PBEsol+D3 predicts that AlPbTe3 (P-31m, trigonal) has a density of states within about 0.2 eV of the Fermi level of 0.632 states/eV per atom.
DFT-PBEsol gives ordered AuInTe1.5S0.5 (C2, monoclinic) a mean distance from the Au site to its first shell of neighbours of 2.387 Å.
DFT-HSE06 gives As3N5 (C2/c, monoclinic) (pressure: 15 GPa) a volume of 11.8 Å³/atom.
DFT-PBEsol predicts that Sc6Zn5In (Cmmm) has a theoretical band gap of 0.00 eV.
DFT-r2SCAN gives ordered IrBiTe0.25S0.75 (R3, rhombohedral) an onset of strong absorption (10 per μm) of 1.365 eV, a reflectance at 589 nm of 52.45 %, a refractive index at 589 nm of 4.821, an extinction coefficient at 589 nm of 2.583, a refractive index at 193 nm of 1.648 and an extinction coefficient at 193 nm of 2.380.
PET-OMat-S (machine-learned potential) gives PtNiGe2 (Pm) (-2.4% biaxial strain in the (100) plane) a volume of 15.1 Å³/atom.
PET-OMAD-S (machine-learned potential) predicts that Ba2HfS4 (Pbam, orthorhombic) has a shear modulus (Hill average) of 25.57 GPa, a Young's modulus (Hill average) of 65.82 GPa, a Poisson's ratio (Hill average) of 0.287, a longitudinal speed of sound in a polycrystal of 4.067 km/s, a transverse speed of sound in a polycrystal of 2.224 km/s and an elastic Debye temperature of 247.1 K.
DFT-PBEsol gives antiperovskite Sc3PbB a formation energy of -0.55 eV/atom.
B1WC gives Zn6TiO8 (Fm-3m, cubic) a theoretical smallest direct gap of 2.881 eV.
DFT-PBEsol predicts that ordered In0.5Al0.5P0.5As0.5 (Pmm2, orthorhombic) has a longest distance from P to its first shell of neighbours of 2.544 Å.
DFT-r2SCAN predicts that SrPt4O8 (R-3m, rhombohedral) (remark: doubtful: the cells may be in different spin or electronic states, so their differences needn't come from the stated change) has a formation energy of -0.85 eV/atom.
r²SCAN+SOC gives ScC2 (C2/c, monoclinic) a theoretical band gap of 0.00 eV.
r²SCAN+SOC gives ZrTi2MoZn2 (Cmmm, orthorhombic) (ε = +3% along [001], all other strain components zero) a density of states within about 0.2 eV of the Fermi level of 0.892 states/eV per atom, an energy relative to the unstrained cell of 8.362 meV/atom and a uniaxial stress, positive in tension of 5.094 GPa.
PBE+U predicts that RbNaNiO2 (C2/m, monoclinic) has a lattice constant a of 12.16 Å, a lattice constant b of 3.401 Å, a lattice constant c of 8.908 Å and a β of the conventional cell of 111.2 °.
PET-OMat-S (machine-learned potential) predicts that ScTiZr6 (P-6m2, hexagonal) has a bulk modulus of 87 GPa.
DFT-r2SCAN gives cubic SrTiO3 (Pm-3m) (+4.5% shear strain between [001] and [110]) (remark: doubtful: two programs disagree under PBEsol) a reflectance at 589 nm of 19.08 % and an extinction coefficient at 193 nm of 0.807.